Simulation summary

Co3Pt (space group I4/mmm) (uniaxially strained by -3% along [001]) was studied in GGA-PBEsol, where its ⟨ε_⊥⟩ equals 1.175 %.

Within r²SCAN, TiSi3NbC5 (space group P3m1) (uniaxially strained by -0.5% along [0001]) is found to have a ⟨ε_⊥⟩ of 0.115 %.

Within HSE06, AgGaS2 (silver gallium disulfide) (space group P3m1) (uniaxially strained by +1.5% along [11-20]) is found to have a ⟨ε_⊥⟩ of -0.493 %.

Within HSE06, LiAcFeH6 (space group P3m1) (uniaxially strained by -1.5% along [0001]) is found to have a ⟨ε_⊥⟩ of 0.367 %.

Within r²SCAN, GeSi3C3Sn (space group P3m1) (uniaxially strained by -2% along [0001]) is found to have a ⟨ε_⊥⟩ of 0.355 %.

Pd2BiTe (space group P-6m2) (uniaxially strained by -1.2% along [1-100]) was studied in r²SCAN, where its ⟨ε_⊥⟩ equals 0.484 %.

Ge4Sb2S7 (space group R-3m) (uniaxially strained by -1% along [1-100]) was studied in r2SCAN+rVV10, where its ⟨ε_⊥⟩ equals 0.289 %.

Within r²SCAN, LaSn2BiO6 (space group R-3) (uniaxially strained by +0.5% along [11-20]) is found to have a ⟨ε_⊥⟩ of -0.176 %.

Within GGA-PBEsol, hexagonal lanthanum sesquioxide (uniaxially strained by -2% along [11-20]) is found to have a ⟨ε_⊥⟩ of 0.924 %.

TiNi3Ge2 (space group P63/mmc) (uniaxially strained by -0.8% along [0001]) was studied in r²SCAN, where its ⟨ε_⊥⟩ equals 0.190 %.

Fe2Si (space group P-3m1) (-0.8% uniaxial strain along [0001]) was studied in GGA-PBEsol, where its ⟨ε_⊥⟩ equals 0.183 %.

2H-tantalum disulphide (space group P63/mmc) (uniaxially strained by -1.2% along [1-100]) was studied in r2SCAN+D3(BJ), where its ⟨ε_⊥⟩ equals 0.262 %.